* CoSr₂LiN₂ (P4₂/mnm), T/K = 600: DFT-r2SCAN lattice thermal conductivity 4.2 W/(m K), isotopically pure lattice thermal conductivity 4.2 W/(m K), lattice thermal conductivity in 100 nm grains 3.3 W/(m K), lattice thermal diffusivity 1.9 mm²/s, isochoric heat capacity 2.23 MJ/(m³ K), heat capacity weighted anharmonic linewidth percent of frequency 4.3
* SnGeSe4 (P-42c), at 600 K: r2SCAN+rVV10 lattice thermal conductivity (a) 0.75 W/(m K), lattice thermal conductivity (b) 0.75 W/(m K), lattice thermal conductivity (c) 0.96 W/(m K)
* Mg14CoMnO16 (P4/mmm), at 300 K: r2SCAN+U lattice thermal conductivity (a) 26 W/(m K), lattice thermal conductivity (b) 26 W/(m K), lattice thermal conductivity (c) 27 W/(m K)
* Al₇BN₈ (Cm), T/K = 300: DFT-r2SCAN lattice thermal conductivity 51 W/(m K), isotopically pure lattice thermal conductivity 51 W/(m K), lattice thermal conductivity in 100 nm grains 23 W/(m K), lattice thermal diffusivity 21 mm²/s, isochoric heat capacity 2.47 MJ/(m³ K), heat capacity weighted anharmonic linewidth percent of frequency 0.58
* Ta₂TiO₆ (P4₂/mnm), T/K = 600: r2SCAN+U lattice thermal conductivity 4.0 W/(m K), isotopically pure lattice thermal conductivity 4.0 W/(m K), lattice thermal conductivity in 100 nm grains 3.3 W/(m K), lattice thermal diffusivity 1.2 mm²/s, isochoric heat capacity 3.27 MJ/(m³ K), heat capacity weighted anharmonic linewidth percent of frequency 5.0
* Cs2Sn(IO3)6 (R-3), at 300 K: DFT-r2SCAN lattice thermal conductivity (a) 0.99 W/(m K), lattice thermal conductivity (b) 0.99 W/(m K), lattice thermal conductivity (c) 1.1 W/(m K)
* CdRb₂Cl₂F₂ (I4/mmm), T/K = 300: r2SCAN+rVV10 lattice thermal conductivity 2.0 W/(m K), isotopically pure lattice thermal conductivity 2.0 W/(m K), lattice thermal conductivity in 100 nm grains 1.5 W/(m K), lattice thermal diffusivity 1.2 mm²/s, isochoric heat capacity 1.70 MJ/(m³ K), heat capacity weighted anharmonic linewidth percent of frequency 6.1
* Sc2P3N7 (P-421m), at 300 K: DFT-r2SCAN lattice thermal conductivity 8.7 W/(m K), isotopically pure lattice thermal conductivity 8.8 W/(m K), lattice thermal conductivity in 100 nm grains 5.4 W/(m K), lattice thermal diffusivity 3.7 mm²/s, isochoric heat capacity 2.35 MJ/(m³ K), heat capacity weighted anharmonic linewidth percent of frequency 1.4
* PdBaSe₂ (Cmcm), T/K = 300: r2SCAN+rVV10 lattice thermal conductivity 1.5 W/(m K), isotopically pure lattice thermal conductivity 1.5 W/(m K), lattice thermal conductivity in 100 nm grains 1.2 W/(m K), lattice thermal diffusivity 1.0 mm²/s, isochoric heat capacity 1.42 MJ/(m³ K), heat capacity weighted anharmonic linewidth percent of frequency 2.6
* TiCaN₂ (Pmmn), T/K = 300: DFT-r2SCAN lattice thermal conductivity (a) 7.1 W/(m K), lattice thermal conductivity (b) 8.8 W/(m K), lattice thermal conductivity (c) 7.0 W/(m K)
* Ac₂GeCl₂ (P-3m1), T/K = 300: r2SCAN+rVV10 lattice thermal conductivity 2.7 W/(m K), isotopically pure lattice thermal conductivity 2.7 W/(m K), lattice thermal conductivity in 100 nm grains 1.7 W/(m K), lattice thermal diffusivity 2.1 mm²/s, isochoric heat capacity 1.28 MJ/(m³ K), heat capacity weighted anharmonic linewidth percent of frequency 2.4
* SnZn₂SiAs₄ (I-4), T/K = 600: DFT-r2SCAN lattice thermal conductivity 6.8 W/(m K), isotopically pure lattice thermal conductivity 6.9 W/(m K), lattice thermal conductivity in 100 nm grains 3.6 W/(m K), lattice thermal diffusivity 3.9 mm²/s, isochoric heat capacity 1.74 MJ/(m³ K), heat capacity weighted anharmonic linewidth percent of frequency 1.6